Simulation summary

[HSE06 on r2SCAN geometries] non-crystalline InGaZnO4 formed by cooling at 270 kelvin per picosecond, In atom (neighbours O at 2.06, 2.07, 2.15, 2.27 and 2.36 Å; nearest metal Zn at 3.05 Å; 5.45 Å from the defect) at an O vacancy holding one H (charge 0; as H on metal; the missing O was bonded to 2 In, 1 Ga and 1 Zn; nearest metals In at 2.1 Å, Zn at 2.2 Å, In at 2.3 Å, Ga at 3.2 Å and Ga at 3.4 Å) (remark: a learned potential made the glass; it may ionize in a larger cell; this form is never the stable one in HSE06): s-orbital spin population in the atom's PAW sphere = 0.003 electrons, l = 1 projected spin population in the atom's PAW augmentation sphere = 0.001 electrons, d-orbital spin population in the atom's PAW sphere = 0.000 electrons